DFT results

## L21 LuCu2In
GGA-PBE results
lattice constant a: 6.563 angstrom
lab value: a = 6.509 Å (MnCu2Al type)